tetragonal Ti₃Pd₁₂Ag (No. 123) by DFT (r2SCAN) → mean Bader basin volume (Ti) 9.5 Å³, mean Bader basin volume (Pd) 16.3 Å³, mean Bader basin volume (Ag) 15.4 Å³
tetragonal Nb₃Ir₄Zn (No. 123) by DFT (r2SCAN) → mean Bader basin volume (Nb) 12.5 Å³, mean Bader basin volume (Ir) 18.8 Å³, mean Bader basin volume (Zn) 10.0 Å³
hexagonal Sc₃GaO (No. 194) by DFT (r2SCAN) → mean Bader basin volume (Sc) 12.6 Å³, mean Bader basin volume (Ga) 33.7 Å³, mean Bader basin volume (O) 11.3 Å³
tetragonal Rb₂TcClF₅ (No. 107) by DFT (r2SCAN) → mean Bader basin volume (Rb) 26.8 Å³, mean Bader basin volume (Tc) 10.5 Å³, mean Bader basin volume (Cl) 28.2 Å³, mean Bader basin volume (F) 16.8 Å³